ωB97M-V//ωB97X-D3(BJ) run on gaseous Ga(OiPr)2, name: diisopropoxogallium finished: Ga 4s share of the extra electron's orbital in the relaxed anion = 43 %, O 2p share of the extra electron's orbital in the relaxed anion = 23 %, Ga 4p share of the extra electron's orbital in the relaxed anion = 23 %, share of the extra electron's orbital in the relaxed anion that lies outside the free atoms' occupied shells = 4 %, root-mean-square radius of the extra electron's orbital in the relaxed anion = 1.9 Å
ωB97M-V//ωB97X-D3(BJ) run on gaseous GaCl2(NSi2H6), name: dichloro(disilylamido)gallium finished: Ga 4s share of the extra electron's orbital in the relaxed anion = 33 %, Ga 4p share of the extra electron's orbital in the relaxed anion = 26 %, Cl 3p share of the extra electron's orbital in the relaxed anion = 22 %, N 2p share of the extra electron's orbital in the relaxed anion = 7 %, share of the extra electron's orbital in the relaxed anion that lies outside the free atoms' occupied shells = 6 %, root-mean-square radius of the extra electron's orbital in the relaxed anion = 2.0 Å